Formula; Space group; Theory; Result
MgFeAl6Si2O12(BO3)2; Pmc21; r2SCAN+U shifted to the HSE06 gap; "refractive index along the a axis at 589 nm 1.63; refractive index along the b axis at 589 nm 1.64; refractive index along the c axis at 589 nm 1.61"
Na3BiO(OH)4·2H2O; #2; r2SCAN shifted to the HSE06 gap+SOC; "refractive index at 589 nm at 19° to the c axis 1.68; refractive index at 589 nm nearly parallel to a* 1.73; n (λ = 589 nm, E at 18° to b) 1.76"
C14H12N4O4; #2; r2SCAN+rVV10 shifted to the HSE06 gap; "589 nm refractive index along an indicatrix axis inclined at 38° to a 1.52; n (λ = 589 nm, E at 56° to b) 1.97; refractive index at 589 nm at 20° to the c axis 2.41"
CuTe2Cl; #14; r2SCAN+rVV10 shifted to the HSE06 gap; "refractive index along the c axis at 589 nm 3.24; refractive index along the b axis at 589 nm 3.48; refractive index at 589 nm normal to the bc plane 3.57"
C16H14O10; #2; r2SCAN+rVV10 shifted to the HSE06 gap; "n (λ = 589 nm, E at 51° to b) 1.56; refractive index at 589 nm at 46° to the c axis 1.93; n (λ = 589 nm, E at 48° to b) 2.23"
C18H42B20; #2; r2SCAN+rVV10 shifted to the HSE06 gap; "n (λ = 589 nm, E at 51° to b) 1.69; 589 nm refractive index along an indicatrix axis inclined at 38° to a 1.70; refractive index at 589 nm at 31° to the c axis 1.86"
IrGa3; P42/mnm; r2SCAN shifted to the HSE06 gap; "refractive index perpendicular to the c axis at 589 nm 5.06; refractive index along the c axis at 589 nm 3.56"
PmSI; #166; r2SCAN+rVV10 shifted to the HSE06 gap; "refractive index perpendicular to the c axis at 589 nm 2.38; refractive index along the c axis at 589 nm 2.31"